Calculations on a 6-atom Pt cluster on bare TiN(100) (lowest heaped or upright form) with r²SCAN+rVV10 yield a shortest intracluster Pt–Pt distance of 2.52 Å, a d_min to surface N of 2.00 Å, a Q_Bader of the cluster of -1.80 e, a cluster net spin magnetic moment from Hirshfeld analysis of 0.0 μ_B and an adhesion energy from a single-point free-cluster reference at the supported geometry (positive if bound) of 13.36 eV.
Calculations on a 6-atom Pt cluster on a free monolayer of MoS2, with one top S in 16 missing (lowest heaped or upright form) with r²SCAN+rVV10 yield a shortest intracluster Pt–Pt distance of 2.55 Å, a d_min to surface S of 2.25 Å, a Q_Bader of the cluster of -0.23 e, a cluster net spin magnetic moment from Hirshfeld analysis of 0.0 μ_B and an adhesion energy from a single-point free-cluster reference at the supported geometry (positive if bound) of 9.08 eV.
With r²SCAN+rVV10, we obtain for Pt5/Ag(111) (lowest-energy non-flat-lying structure) a shortest intracluster Pt–Pt distance of 2.60 Å, a d_min to surface Ag of 2.68 Å, a Q_Bader of the cluster of -0.75 e, a cluster net spin magnetic moment from Hirshfeld analysis of 2.7 μ_B and an adhesion energy from a single-point free-cluster reference at the supported geometry (positive if bound) of 8.29 eV.
Calculations on the α-Al2O3(0001)-supported Pt_2 cluster (bare support) (lowest-energy non-flat-lying structure) with r²SCAN+rVV10 yield a shortest intracluster Pt–Pt distance of 2.31 Å, a d_min to surface O of 2.15 Å, a Q_Bader of the cluster of -0.21 e, a cluster net spin magnetic moment from Hirshfeld analysis of 1.9 μ_B and an adhesion energy from a single-point free-cluster reference at the supported geometry (positive if bound) of 2.43 eV.
Calculations on 5-atom platinum cluster on the (111) surface of platinum (lowest-energy non-flat-lying structure) with r²SCAN+rVV10 (remark: the program warned about an electronic state) yield a shortest intracluster Pt–Pt distance of 2.50 Å, a d_min to surface Pt of 2.57 Å, a Q_Bader of the cluster of -0.09 e, a cluster net spin magnetic moment from Hirshfeld analysis of 0.0 μ_B and an adhesion energy from a single-point free-cluster reference at the supported geometry (positive if bound) of 11.95 eV.
Calculations on Pt_5 on clean ZrN(100) (lowest-energy non-flat-lying structure) with r²SCAN+rVV10 yield a shortest intracluster Pt–Pt distance of 2.61 Å, a d_min to surface N of 2.09 Å, a Q_Bader of the cluster of -2.74 e, a cluster net spin magnetic moment from Hirshfeld analysis of 0.6 μ_B and an adhesion energy from a single-point free-cluster reference at the supported geometry (positive if bound) of 14.42 eV.
With r²SCAN+rVV10, we obtain for Pt_5/Gr (minimum-energy surface-parallel geometry) (remark: the flat form may be barely stable, or a saddle) a shortest intracluster Pt–Pt distance of 2.49 Å, a d_min to surface C of 2.19 Å, a Q_Bader of the cluster of 0.12 e, a cluster net spin magnetic moment from Hirshfeld analysis of 0.0 μ_B and an adhesion energy from a single-point free-cluster reference at the supported geometry (positive if bound) of 1.34 eV.
Calculations on Pt5/Ru(0001) (minimum-energy surface-parallel geometry) with r²SCAN+rVV10 yield a shortest intracluster Pt–Pt distance of 2.65 Å, a d_min to surface Ru of 2.56 Å, a Q_Bader of the cluster of -1.41 e, a cluster net spin magnetic moment from Hirshfeld analysis of 0.0 μ_B and an adhesion energy from a single-point free-cluster reference at the supported geometry (positive if bound) of 16.18 eV.
Calculations on the clean W-terminated WC(0001) surface with an adsorbed Pt_5 cluster (lowest-energy non-flat-lying structure) with r²SCAN+rVV10 yield a shortest intracluster Pt–Pt distance of 2.58 Å, a d_min to surface W of 2.52 Å, a Q_Bader of the cluster of -2.97 e, a cluster net spin magnetic moment from Hirshfeld analysis of 0.0 μ_B and an adhesion energy from a single-point free-cluster reference at the supported geometry (positive if bound) of 20.02 eV.
With r²SCAN+rVV10, we obtain for Pt3/W(110) (minimum-energy surface-parallel geometry) a shortest intracluster Pt–Pt distance of 2.76 Å, a d_min to surface W of 2.51 Å, a Q_Bader of the cluster of -2.26 e, a cluster net spin magnetic moment from Hirshfeld analysis of 0.0 μ_B and an adhesion energy from a single-point free-cluster reference at the supported geometry (positive if bound) of 16.25 eV.
With r²SCAN+rVV10, we obtain for a 4-atom Pt cluster on clean beta-phase Si3N4(0001) (lowest-energy non-flat-lying structure) (remark: the surface is metastable, as it has a lower form) a shortest intracluster Pt–Pt distance of 2.53 Å, a d_min to surface N of 2.01 Å, a Q_Bader of the cluster of -0.89 e, a cluster net spin magnetic moment from Hirshfeld analysis of 1.7 μ_B and an adhesion energy from a single-point free-cluster reference at the supported geometry (positive if bound) of 11.66 eV.